Computed values

| formula | symmetry | method | bulk modulus [GPa] |
|---|---|---|---|
| Fe₅MnPd₄ | Cmmm, #65 | MACE-MPA-0 (machine-learned potential) | 148 |